Computed values

With RPBE//rev-vdW-DF2, we obtain for Al(C2H5)Cl2 adspecies on the Al termination of Ni2Al3(10-11) (remark: the same calculation in rev-vdW-DF2 missed its lab check on binding energies) a harmonic free energy of adsorption at 10 Pa (200 °C) of -0.23 eV, a harmonic free energy of adsorption at 10 Pa (300 °C) of 0.04 eV and a harmonic free energy of adsorption at 10 Pa (400 °C) of 0.31 eV.
With optB88-vdW//rev-vdW-DF2, we obtain for CH3I adsorbed on Si-terminated Mo5Si3(110) (remark: the same calculation in rev-vdW-DF2 missed its lab check on binding energies) a harmonic free energy of adsorption at 10 Pa (200 °C) of 0.26 eV, a harmonic free energy of adsorption at 10 Pa (300 °C) of 0.48 eV and a harmonic free energy of adsorption at 10 Pa (400 °C) of 0.71 eV.
Calculations on surface-bound AlH2(MeNC(Me)NMe) on Cu(111) (Me-amd: N,N'-dimethylacetamidinate) with rev-vdW-DF2 (remark: this method missed its lab check on binding energies; some starts fell apart, so it may be short-lived) yield a harmonic free energy of adsorption at 10 Pa (200 °C) of 0.34 eV, a harmonic free energy of adsorption at 10 Pa (300 °C) of 0.65 eV and a harmonic free energy of adsorption at 10 Pa (400 °C) of 0.96 eV.
With r²SCAN+rVV10//rev-vdW-DF2, we obtain for HF on Al/Ru-terminated RuAl(110) (remark: the same calculation in rev-vdW-DF2 missed its lab check on binding energies; the slab's lower magnetic state isn't used) a harmonic free energy of adsorption at 10 Pa (200 °C) of 0.59 eV, a harmonic free energy of adsorption at 10 Pa (300 °C) of 0.78 eV and a harmonic free energy of adsorption at 10 Pa (400 °C) of 0.96 eV.
Calculations on ZrF3 adsorbed on the ZrAl3(110) surface, D0₂₃ structure, Al-terminated with r²SCAN+rVV10//rev-vdW-DF2 (remark: the same calculation in rev-vdW-DF2 missed its lab check on binding energies) yield a harmonic free energy of adsorption at 10 Pa (200 °C) of -1.58 eV, a harmonic free energy of adsorption at 10 Pa (300 °C) of -1.30 eV and a harmonic free energy of adsorption at 10 Pa (400 °C) of -1.02 eV.
With optB88-vdW//rev-vdW-DF2, we obtain for SiF2I2 on the Mo/Si-terminated (110) surface of tetragonal MoSi2 (remark: the same calculation in rev-vdW-DF2 missed its lab check on binding energies) a harmonic free energy of adsorption at 10 Pa (200 °C) of -0.87 eV, a harmonic free energy of adsorption at 10 Pa (300 °C) of -0.61 eV and a harmonic free energy of adsorption at 10 Pa (400 °C) of -0.35 eV.
With optB88-vdW//rev-vdW-DF2, we obtain for CH3CCH on Si/Ti-terminated Ti5Si3(0001) (remark: the same calculation in rev-vdW-DF2 missed its lab check on binding energies; the program warned about an electronic state) a harmonic free energy of adsorption at 10 Pa (200 °C) of -2.81 eV, a harmonic free energy of adsorption at 10 Pa (300 °C) of -2.53 eV and a harmonic free energy of adsorption at 10 Pa (400 °C) of -2.25 eV.
Calculations on Ni(Me-amd)2 adsorbed on Al-terminated NiAl(100) (Me-amd: N,N'-dimethylacetamidinate) with rev-vdW-DF2 (remark: this method missed its lab check on binding energies; some starts fell apart, so it may be short-lived) yield a harmonic free energy of adsorption at 10 Pa (200 °C) of -4.43 eV, a harmonic free energy of adsorption at 10 Pa (300 °C) of -4.04 eV and a harmonic free energy of adsorption at 10 Pa (400 °C) of -3.65 eV.
With RPBE//rev-vdW-DF2, we obtain for EtCpH adsorbed on Ir(100) (EtCpH: 1-ethylcyclopentadiene) (remark: the same calculation in rev-vdW-DF2 missed its lab check on binding energies) a harmonic free energy of adsorption at 10 Pa (200 °C) of 0.18 eV, a harmonic free energy of adsorption at 10 Pa (300 °C) of 0.49 eV and a harmonic free energy of adsorption at 10 Pa (400 °C) of 0.79 eV.
Calculations on atomic F adsorbate/Pt(111) system with optB88-vdW//rev-vdW-DF2 (remark: the same calculation in rev-vdW-DF2 missed its lab check on binding energies) yield a harmonic free energy of adsorption at 10 Pa (200 °C) of -2.10 eV, a harmonic free energy of adsorption at 10 Pa (300 °C) of -1.90 eV and a harmonic free energy of adsorption at 10 Pa (400 °C) of -1.70 eV.
Calculations on P(CH3)3 adsorbed on Al/Cu-terminated θ-CuAl2(101) with rev-vdW-DF2 (remark: this method missed its lab check on binding energies) yield a harmonic free energy of adsorption at 10 Pa (200 °C) of 0.03 eV, a harmonic free energy of adsorption at 10 Pa (300 °C) of 0.28 eV and a harmonic free energy of adsorption at 10 Pa (400 °C) of 0.52 eV.
Calculations on CH3C(CH2)NH2 on Co/Si-terminated CoSi2(110) with r²SCAN+rVV10//rev-vdW-DF2 (remark: the same calculation in rev-vdW-DF2 missed its lab check on binding energies) yield a harmonic free energy of adsorption at 10 Pa (200 °C) of -0.43 eV, a harmonic free energy of adsorption at 10 Pa (300 °C) of -0.14 eV and a harmonic free energy of adsorption at 10 Pa (400 °C) of 0.16 eV.
With rev-vdW-DF2, we obtain for CH3F adsorbed on Si-terminated HfSi(210) (axes b < c < a) (remark: this method missed its lab check on binding energies) a harmonic free energy of adsorption at 10 Pa (200 °C) of 0.47 eV, a harmonic free energy of adsorption at 10 Pa (300 °C) of 0.69 eV and a harmonic free energy of adsorption at 10 Pa (400 °C) of 0.89 eV.
With r²SCAN+rVV10//rev-vdW-DF2, we obtain for Mo(PhEt)2 adsorbed on Mo(111) (PhEt: ethylbenzene) (remark: the same calculation in rev-vdW-DF2 missed its lab check on binding energies; an adsorbate's ring lies on the surface, and has nearly left its metal; some starts fell apart, so it may be short-lived) a harmonic free energy of adsorption at 10 Pa (200 °C) of -1.76 eV, a harmonic free energy of adsorption at 10 Pa (300 °C) of -1.47 eV and a harmonic free energy of adsorption at 10 Pa (400 °C) of -1.19 eV.